{"formula": "KYS₂O₈", "sg": "C2", "xc": "HSE06 hybrid DFT", "computed E_gap [eV]": 7.37}
{"formula": "IrTe2Br", "sg": "Cmcm", "xc": "HSE06 hybrid DFT", "computed E_gap [eV]": 0.75}
{"formula": "TaTl₂CsS₄", "sg": "I4̄2m", "xc": "HSE06 hybrid DFT", "computed E_gap [eV]": 3.50}
{"formula": "CsICl₂", "sg": "Pa3̄", "xc": "HSE06 hybrid DFT", "computed E_gap [eV]": 3.75}
{"formula": "SnBa₂TeS₂", "sg": "Cm", "xc": "r2SCAN+rVV10", "computed E_gap [eV]": 0.82}
{"formula": "CuBiSe₂", "sg": "Pnma", "xc": "HSE06 hybrid DFT", "computed E_gap [eV]": 1.00}
{"formula": "Na5LiAs", "sg": "P4/nmm", "xc": "DFT (PBE)", "computed E_gap [eV]": 0.00}
{"formula": "V₂BeO₆", "sg": "I4̄2d", "xc": "HSE06 hybrid DFT", "computed E_gap [eV]": 3.69}
{"formula": "KInBr2", "sg": "Pnma", "xc": "r2SCAN+rVV10", "computed E_gap [eV]": 3.06}
{"formula": "chalcopyrite AlCuSe₂", "xc": "HSE06 hybrid DFT", "computed E_gap [eV]": 2.30, "experimental value": "band gap = 2.7 eV (chalcopyrite, 298 K)"}
{"formula": "CoO₂", "sg": "Cmcm", "xc": "r2SCAN+U", "computed E_gap [eV]": 0.88}
{"formula": "Pd₂I₂BrCl", "sg": "P1", "xc": "HSE06 hybrid DFT", "computed E_gap [eV]": 1.35}
{"formula": "Sn₃Sc₂I₈Br₄", "sg": "C2/m", "xc": "HSE06 hybrid DFT", "computed E_gap [eV]": 2.04}
{"formula": "TaZrN₃", "sg": "Cmcm", "xc": "HSE06 hybrid DFT", "computed E_gap [eV]": 0.00}
{"formula": "Li₂KAs", "sg": "R3̄m", "xc": "HSE06 hybrid DFT", "computed E_gap [eV]": 1.13}
{"formula": "AuNaO₂", "sg": "C2/m", "xc": "r2SCAN meta-GGA", "computed E_gap [eV]": 1.63}